First-principles data

## Ag₃Al₃Li₂ (Pmmm, #47), (1+1) SL
r2SCAN results
mean interatomic distance between aluminum and its 12 nearest neighbouring atoms: 2.849 Å

## AgCu3Ni2AlSn (Pmm2), 2 + 2 superlattice
r2SCAN results
mean interatomic distance between aluminum and its 12 nearest neighbouring atoms: 2.624 Å